Calculated properties

Br3C2N [Cmc2_1], 3 GPa by N12-SX -> calculated lowest direct bandgap 3.891 eV